{"formula": "In/P co-substituted anatase TiO2 with 1 In and 1 P on the Ti sublattice per 16 f.u.", "case": "lowest arrangement found, stress-free, space group Pm, the ideal anatase cell's axes a ≤ b", "xc": "r2SCAN+rVV10", "remark": "not checked against measurements; the cell is polar, so this may be a frozen ferroelectric's response; includes local shifts around the defects", "formal-charge ionic polarization [μC/cm²]": 9.2}